Crystal  Case  Theory  Remark  Result
hydroxylated (1̄11) surface of monoclinic ZrO₂, with 4.5 bridging OH groups per nm²  reaction MoCl5 → MoCl4* + Cl* at a full inhibitor layer of aniline (bound by aniline + OH* → C6H6N* + H2O; 2.3 per nm²), surface cell area 1.33 nm²  HSE06-D3(BJ)//r2SCAN+rVV10  not checked against measurements; other bonds change too  reaction energy (from the separated reactants to the adsorbed products) -2.34 eV
Langmuir–Hinshelwood step cyclo[C(CHCH)CHCHCHCH](a) + O(a) → cyclo[C(CHC)CHCHCHCH](a) + OH(a) over Ir(111)  -  optB88-vdW//rev-vdW-DF2  not checked against measurements  reaction energy (each species adsorbed separately) 0.35 eV
decomposition of surface-bound CH₃NH to surface-bound CH₂NH and hydrogen adatom on W(110)  -  RPBE//rev-vdW-DF2  not checked against measurements  reaction energy (each species adsorbed separately) -0.50 eV
clean Cu(111) surface  reaction Si2Cl6 → Si2Cl5* + Cl*, surface cell area 0.88 nm²  r2SCAN+rVV10  not checked against measurements  reaction energy (from the separated reactants to the adsorbed products, with the surface annealed) -1.99 eV